Within optB88-vdW//r²SCAN+rVV10, the reaction [C2H3O2]* + RuCp2 → C5H5* + [C2H3O2]Ru(C5H5) (RuCp2 = bis(cyclopentadienyl)ruthenium) at a full inhibitor layer of acetic acid (bound by AcOH + OH* → C2H3O2* + H2O; 3.4 per nm²) on amorphous SiO2 with 4.1 OH per nm² (1.45 nm² cell) (remark: not checked against measurements; one patch of a glass that a learned potential made; the slab has a lower form) is found to have a reaction energy (from the separated reactants to the adsorbed products) of 0.77 eV. interstitial O in amorphous In-Zn-O with an In/Zn atomic ratio of 2/1 (site geometry at q = 0: peroxide, O(1)–In 2.20, 2.26 Å, O(2)–In 2.18, 2.26, 2.31 Å) was studied in HSE06 (relaxed in HSE06) (remark: a learned potential made the glass; not checked against measurements, and a related check on crystals missed; one site in one model; the glass itself moved as HSE06 relaxed it), where its transition level below conduction band (0/-1) equals 0.25 eV and its transition level above valence band (0/-1) equals 1.69 eV.